Calculated properties

With HSE06, we obtain for the (010) surface of orthorhombic YCuO3 (space group Pnma, no. 62) (outermost layer half a plane of Cu, subsurface O, from the bulk band edges) a conduction band minimum below the vacuum level of 6.50 eV.